Formula; Symmetry; Functional; Shear modulus G [GPa]; Young's modulus (Y) [GPa]
CaLaAsTe; P4/mmm; DFT (PBEsol); 33; 83
Sc7Pd40Sn8Si; I4/mmm; r2SCAN meta-GGA; 53; 142
RbYHf₂O₆; P2₁/m, monoclinic; r2SCAN+rVV10; 96; 244
Ni8Nb15WO48; P1; r2SCAN+U; 77; 200
barium disilicate (BaSi₂O₅); P3₁21, trigonal; r2SCAN meta-GGA; 37; 95
KTa₆Se₈; P3̄, trigonal; r2SCAN meta-GGA; 54; 135
τ1-Fe₃Al₃Si₂; -; r2SCAN meta-GGA; 105; 257
CaCd₂Zn₃; Cmmm, orthorhombic; r2SCAN meta-GGA; 36; 91